## Ir(PF₃)₂/Ir(111) adsorption system
rev-vdW-DF2 results
shortest Ir-Ir bond length at the adsorbate/surface interface: 2.61 angstrom
Ir–P bond distance in the adsorbate: 2.18 angstrom
longest F-P bond length in the adsorbate: 1.58 angstrom